r²SCAN+rVV10 predicts that polar orthorhombic (Pca21) ZrO2 with Ge on 6.25% of the cation sites (clamped to the polar phase's (111) plane at +2% biaxial strain, in its own lowest orientation, one quasi-random Zr30Ge2O64 cell) (remark: not checked against measurements; the polar phase is strongly distorted; the best-oriented polar phase is strongly distorted) has a film energy relative to the polar orthorhombic phase (Pca2_1) film of 0.0 meV per formula unit.